Simulation summary

A sheet of ScHf3Te8 [C2/m] (1 layer) was studied in rVV10, where its avg. NN distance r$_{NN}$ equals 2.916 Å, its separation of the outermost nuclei along the surface normal equals 3.598 Å and its length of lattice vector a equals 7.988 Å.
Within DFT-r2SCAN, the Cu$_2$SbTe$_3$ (010) surface [Cc] (14.7 Å thick film) is found to have an avg. NN distance r$_{NN}$ of 2.576 Å, a film thickness measured between the outermost atomic centers of 12.26 Å and a shortest interatomic contact of 2.474 Å.